Computed values

Heusler Co2MnSi (Fm-3m), -1% biaxial strain in the (111) plane / HSE / density of states within about 0.2 eV of the Fermi level: 0.193 states/eV per atom / spin polarisation near the Fermi level: 74.09 % / largest spin moment on one atom: 3.409 μB [experiment: unstrained Co2MnSi (Heusler, Fm-3m): ordered moment = 3.57 μB (for Mn)]
CdRhSr2N (P4/mmm), +2% uniaxial strain along [001], other dimensions held / r²SCAN / density of states within about 0.2 eV of the Fermi level: 0.387 states/eV per atom / energy relative to the unstrained cell: 6.524 meV/atom / uniaxial stress, positive in tension: 4.573 GPa